DFT results

## a single In adatom on W(211)
PBEsol results
distance to the nearest W atom (at its lowest site): 2.85 Å
height above the clean surface's outermost atom (at its lowest site): 1.54 Å
Bader charge (at its lowest site): 0.01 e
magnitude of its Hirshfeld spin moment (at its lowest site): 0.00 μB